Relaxed structures from a DFT study of the gas-phase protolysis Ni(NH2)Cl + NH3 → Ni(NH2)2 + HCl

They can include metastable forms and fragments. Learned potentials proposed many of the starting structures.

A free molecule (4 H, 2 N and 1 Ni atoms, singlet), relaxed in ωB97X-D3(BJ):
7
pbc="F F F"
Ni 0.005 0.001 0.001
N 0.389 -1.681 0.367
H 1.187 -2.006 0.896
H -0.153 -2.485 0.078
N -0.386 1.682 -0.367
H -1.19 1.998 -0.894
H 0.148 2.492 -0.082

The reactants' complex (1 Cl, 5 H, 2 N and 1 Ni atoms, triplet), relaxed in ωB97X-D3(BJ):
9
pbc="F F F"
Ni -0.578 0.299 -0.759
Cl 0.123 1.126 -2.63
N -1.654 -0.301 0.551
H -1.369 -0.669 1.447
H -2.665 -0.322 0.503
N 1.289 -0.003 0.127
H 1.411 0.534 0.979
H 1.971 0.314 -0.556
H 1.472 -0.978 0.339
